Formula; Symmetry; System; Method; Remark; γ_surf [J m-2]
ordered InP0.5As0.5 (110) surface; P4/mmm; slab thickness = 13.9 Å; mBEEF; doubtful: it includes the strain energy of another functional's geometry; 0.33
Fe2IrAl3; P4/mmm; (110) surface, 8.2 Å film; HSE06; doubtful: it includes the strain energy of another functional's geometry; 1.49
CdSbO2Cl; P21/m; (010) surface, 12.0 Å film; MACE-MPA-0 (machine-learned potential); -; 0.37
ordered Hg0.25Zn0.75S0.25Se0.75 (010) surface; Cm; slab thickness = 8.0 Å; GGA-PBEsol; -; 0.34
ZnCsAs (11-20) surface; P-6m2; slab thickness = 10.6 Å; vdW-DF3-opt1; doubtful: it includes the strain energy of another functional's geometry; 0.42
Ni2PdP (001) surface; Cmcm; slab thickness = 9.7 Å; MACE-MPA-0 (machine-learned potential); -; 1.83
Mo2CrCN2 (11-20) surface; P-6m2; slab thickness = 5.6 Å; GGA-PBEsol; -; 2.92
KN3 (11-20) surface; R-3m; slab thickness = 6.2 Å; PET-OMat-S (machine-learned potential); -; 0.17
Sr2AsCl; R-3m; (11-20) surface, 6.7 Å film; HISS; doubtful: it includes the strain energy of another functional's geometry; 0.76
InGeTe3 (010) surface; P21/m; slab thickness = 8.5 Å; r2SCAN+D3(BJ)+SOC; doubtful: it includes the strain energy of another functional's geometry; 0.37
AgNbHf (100) surface; P4/nmm; slab thickness = 6.8 Å; MACE-MPA-0 (machine-learned potential); -; 1.67
Pd4Sc2LaMg (11-20) surface; R-3m; slab thickness = 11.4 Å; r2SCAN+D3(BJ)-ATM; doubtful: it includes the strain energy of another functional's geometry; 1.40